Computed values

1. clean (110) surface of tungsten, surface W atom (bonded to 10 W, and to S of the adsorbate; level with the adsorbate-free surface's top heavy atom; one of 3 alike) beside reacted SF4 (split into S (on W) and 4 × F (on W)), coverage 0.88 per nm²: r2SCAN ΔSCF on r2SCAN+rVV10 geometries (remark: its lab check passed, but had no case like this; other products may be lower) W 4f7/2 binding energy (referenced to the Fermi level, calibrated to one measured line) 31.29 eV, ΔE_B(W 4f7/2) relative to the substrate line -0.10 eV, W 4f7/2 core-level shift excluding final-state screening, relative to the same line of the substrate 0.04 eV, final-state component of the W 4f7/2 CLS (referenced to the substrate line) -0.14 eV